Calculated properties

compound; symmetry; theory; bulk modulus [GPa]
La₂AlVO₆; C2/m, no. 12; r2SCAN+U; 190
Ca₇Fe₈BTe₈O₄₈; P1, no. 1; r2SCAN+U; 93
ordered K₀.₂₅Na₁.₇₅BaMgP₂O₈; P1, no. 1; r²SCAN; 83
Bi₁₁Sc₁₂SbO₃₆; P1, no. 1; r²SCAN; 94
Ca₈Sb₂Te₅; Cmcm, no. 63; r2SCAN+rVV10; 37
Bi₃InO₆; R3̄, no. 148; r2SCAN+rVV10; 78
Ti2MoFe; Fm-3m; r²SCAN; 138
LaMoO5; P-1; r²SCAN; 112
ScZr₂Pt₂; I4/mmm, no. 139; GGA-PBEsol; 148
Rb₂AlBO₄; F4̄3m, no. 216; r²SCAN; 131
Rb4Nb4SbO6(B2O5)3(BO3); P1; r²SCAN; 34
NdMg₂P₂; P3̄m1, no. 164; r²SCAN; 76
Ni2RhPt; P4/mmm; r²SCAN; 231
VCo₂Ru; Cmcm, no. 63; r²SCAN; 215
LiTaTeO6; R3; r²SCAN; 125
ordered LiSrSb₀.₇₅As₀.₂₅; P6₃/mmc, no. 194; r²SCAN; 37